At the r2SCAN meta-GGA level, CoGaGeSc₂ (C2/m) (-4.5% uniaxial strain along [100]) shows an average volume per atom of 17 A^3/atom.

At the DFT (PBEsol) level, MnTiW₂ (P4/nmm) shows an average volume per atom of 14 A^3/atom.

According to MACE-MPA-0 (machine-learned potential), Co₂NiSn₂ (Pmma) has an average volume per atom of 15 A^3/atom.

According to r2SCAN meta-GGA, Pt₂SSe₄TeW (Cm) has an average volume per atom of 22 A^3/atom.